First-principles data

formula & case & theory & remark & result \\
\hline
Mn at the Ir(111)/TaN(0001) coincidence interface with Ta-terminated WC-type TaN & 1.02 nm² of interface per solute atom, surface cell ratio 16:13, relative rotation 13.9°, residual TaN strain 2.7% / 2.7% & r2SCAN & this method missed its lab check; an idealized interface, with no sites tried inside the TaN; the host has moments that may be an artifact; the conductor would break within itself first & ΔW$_{sep}$ per solute atom (Rice-Wang), solute on the Ir fracture surface, negative for embrittlement -0.20 eV; ΔW$_{sep}$ per unit area, solute staying with the Ir slab on separation -0.03 J m-2 \\
α-cristobalite SiO2(101) with 4.9 single silanols per nm² & band of the O-H stretch of weakly hydrogen-bonded OH bonded to Si (one mode per cell) at the reacting site before the step O-HfBr3* + H2S → O-HfBr2(SH)* + HBr (earlier: HfBr4 binds at O-H and loses Br as HBr), 1.6 nm² cell & r2SCAN+rVV10 & such values missed their lab check in r2SCAN+rVV10 & harmonic vibrational frequency 3627 cm-1; harmonic wavenumber with deuterium substituted for hydrogen 2642 cm-1 \\
oxygen interstitial defect in a-In-Ga-O, In/Ga = 1/5 & at the position where it settles into a peroxide moiety at charge 0, one O bridging Ga atoms at 2.00 and 2.09 Å, the other bridging Ga atoms at 1.87 and 1.99 Å & HSE06 & a learned potential made the glass; not checked against measurements, and a related check on crystals missed; a single hole may be bound too weakly; one site in one model; includes a lasting rearrangement of the glass & acceptor level (-/0) below E$_c$ 0.77 eV; acceptor level (-/0) above E$_v$ 2.42 eV \\
a single W adatom on two layers of pseudomorphic Pd on Ru(0001) & - & RPBE & the same calculation in r2SCAN+rVV10 missed its lab check on metal adatoms; the added element's arrangement is assumed & adatom binding energy relative to the free atom (negative = bound) -4.280 eV \\
amorphous In-Zn oxide (In:Zn = 1:5) & O atom (neighbours Zn at 1.99 Å (which has 4 O), Zn at 2.02 Å (4 O), Zn at 2.02 Å (4 O), In at 2.21 Å (5 O); 2.44 Å from the defect) at an O vacancy (charge +2; the missing O was bonded to 2 In and 2 Zn; nearest metals Zn at 2.0 Å, In at 2.4 Å, Zn at 2.6 Å, In at 2.9 Å and Zn at 3.3 Å) & r2SCAN ΔSCF & not checked against measurements; a learned potential made the glass; without the cell's charged background, about 0.2 eV higher per unit of positive charge & O 1s BE shift vs. mean O BE of the defect-free film 0.19 eV \\
baddeleyite-type HfO$_2$ & tungsten–lanthanum defect pair (W$_{Hf}$–La$_{Hf}$), charge 0, spin 1/2, about C1 symmetry, nucleus: W with 7 O at 1.92 to 2.23 Å, part of the defect and with the most spin & r2SCAN on HSE06 geometries & transition-metal guests' couplings missed their lab check; the orbital term is left out, and may be large; the isotropic part lacks core polarization; in a test radical the isotropic part was over 25% off the all-electron value & dipolar hyperfine constant T(¹⁸³W) (A∥ = A$_{iso}$ + 2T) 29.7 MHz \\
reaction Rh(EtCp)(chd)* → Rh(chd)* + (EtCp)* on Rh(211) precovered with 7.9 NH per nm² & 1.78 nm² cell, chd: 1,3-cyclohexadiene & harmonic transition-state theory on optB88-vdW//rev-vdW-DF2 & the same calculation in rev-vdW-DF2 missed its lab check on clean surfaces' barriers; only an estimate, as no saddle converged; may be too fast, as any rise to the separated fragments isn't counted & 200 °C forward rate constant, log10(k/s⁻¹) -4.1; 300 °C forward rate constant, log10(k/s⁻¹) -1.3; 400 °C forward rate constant, log10(k/s⁻¹) 0.6; log10 γ (reaction probability per gas-phase collision with the surface, no blocking by the layer, 300 °C) -9.0 \\
w-Al$_{0.67}$Sc$_{0.33}$N(0001) capacitor (Al(111) electrodes, shorted, V = 0) & 8 cation planes thick, ordered alloy with zigzag chains of the rarer cation, fcc Al strained to fit the film, abrupt single-domain model, polarized from bottom to top, with one N vacancy in the outermost layer at the top interface, one per 55 Å², neutral cell, planes counted from the interface that the polarization points away from & r2SCAN+rVV10 & not checked against measurements; an electrode reconstructed & N(E$_F$) in cation plane 7 0.013 per eV per cation; N(E$_F$) in cation plane 8 0.085 per eV per cation \\